Simulation summary

We ran HSE on trigonal K2RbCs3Sb2 (space group #156) and found that its formation energy is -0.45 eV per atom. We ran HSE on ScAuTe2 (space group R-3m) and found that its lowest optical phonon at the zone centre (negative if imaginary) is 14.40 cm⁻¹. We ran r²SCAN on Hf3TiC2Se2 (space group P-3m1) and found that its formation energy is -1.32 eV per atom. When BaYb2NiO5 (space group Immm) is calculated with r²SCAN (remark: 4f levels left out), the calculated band gap is 1.45 eV. We ran HSE on tetragonal NiLiNaKO2 (space group #119) (remark: doubtful: the run may have ended in a false, metastable or unconverged electronic or spin state) and found that its calculated band gap is 0.00 eV. We ran MEAM (force field) on cubic Co7Mn (space group #225) (+1% biaxial strain in the (110) plane) and found that its energy relative to the unstrained cell is 2.257 meV/atom and its mean in-plane stress, positive in tension is 3.228 GPa. We ran GGA-PBEsol on Cd3MnS3Se (space group Amm2) (+2% biaxial strain in the (001) plane) and found that its volume is 24.8 Å³ per atom. When orthorhombic K4F3Br (space group #47) is calculated with SCAN (remark: doubtful: it includes the strain energy of another functional's geometry), the formation energy is -2.60 eV per atom.